First-principles data

Q: What does r²SCAN+rVV10 give for ordered Sn0.125Si0.1875Ge0.6875 (space group No. 6)?
A: The formation energy is 0.07 eV/atom.

Task: estimate the GGA-PBEsol result for the NbCo2SbS2 (100) surface (space group No. 31) (3.6 Å thick film).
Answer: calculated smallest direct gap 0.317 eV

Task: estimate the LDA result for ordered Mg0.75Zn0.25O (space group No. 221).
Answer: calculated widest gap near the Fermi level 2.206 eV and calculated gap between filled and empty levels 2.206 eV

Task: estimate the PBEsol+D3(BJ) result for a nanosheet of Cu2Sb2Se5 (space group No. 164) (2-layer-thick film).
Answer: density of states within about 0.2 eV of the Fermi level 0.596 states/eV per atom

Q: What does GGA-PBE give for the rh-In2O3 (0001) surface (7.3 Å thick film) (remark: doubtful: it includes the strain energy of another functional's geometry)?
A: The surface energy is 1.08 J/m2.

Q: What does LDA (VWN) give for the Cu2As (001) surface (space group No. 129) (5.9 Å thick film)?
A: The calculated band gap is 0.00 eV.

Q: What does GGA-PBE give for Ta2W2CN3 (space group Fmm2)?
A: The density of states within about 0.4 eV of the Fermi level is 0.240 states/eV per atom and the energy of mixing from TaWN2 and TaWC2 in the Pmm2 structure is -145.9 meV/atom.

Q: What does GGA-PBEsol give for a neutral vacancy on the Sn sublattice in Sn2GeSiO8 (space group No. 65) (24 atoms per supercell) (remark: doubtful: the moment doesn't fit the electron count, so bands are partly filled on this k-mesh)?
A: The net spin moment of the cell is 2.146 μB and the largest spin moment on one atom is 0.624 μB.